Within PET-OMat-S (machine-learned potential), Nb2Co4AlGa in No. 119 is found to have a transverse speed of sound in a polycrystal of 2.887 km/s and an elastic Debye temperature of 408.7 K. Within PBEsol, NaO2Br in No. 15 is found to have a transverse speed of sound in a polycrystal of 1.911 km/s and an elastic Debye temperature of 254.7 K. Within PBEsol, Cr2FeGaN in P4/mmm is found to have a transverse speed of sound in a polycrystal of 4.138 km/s and an elastic Debye temperature of 625.1 K. Within r2SCAN, W2CoPt2Ni in No. 99 is found to have a transverse speed of sound in a polycrystal of 2.690 km/s and an elastic Debye temperature of 371.4 K. AgCd2AlSe4 in P1 (P1 order with 58% unlike pairs) was studied in PET-OMat-S (machine-learned potential), where its transverse speed of sound in a polycrystal equals 1.699 km/s and its elastic Debye temperature equals 187.8 K. Ag2ZnGeSe3Te in No. 40 was studied in PET-OMAD-S (machine-learned potential), where its transverse speed of sound in a polycrystal equals 1.534 km/s and its elastic Debye temperature equals 174.8 K. Within PBEsol, FeAl2B2 in No. 127 is found to have a transverse speed of sound in a polycrystal of 5.398 km/s and an elastic Debye temperature of 842.2 K. Within PBEsol, Lu2Mn2O3Se2 in I4/mmm (remark: not the ground state) is found to have a transverse speed of sound in a polycrystal of 2.146 km/s and an elastic Debye temperature of 290.5 K. Cr2TaMoC4 in No. 8 was studied in PET-OMat-S (machine-learned potential), where its transverse speed of sound in a polycrystal equals 4.760 km/s and its elastic Debye temperature equals 737.2 K. Pb2CN2Cl2 in No. 12 was studied in PBEsol, where its transverse speed of sound in a polycrystal equals 1.582 km/s and its elastic Debye temperature equals 192.4 K. Within r2SCAN, AlBN2 in P3m1 is found to have a transverse speed of sound in a polycrystal of 6.642 km/s and an elastic Debye temperature of 1090 K. Within PBEsol, Ru2NiSn3 in Cmmm (on the lattice of Fe2NiSn3) is found to have a transverse speed of sound in a polycrystal of 2.758 km/s and an elastic Debye temperature of 359.4 K.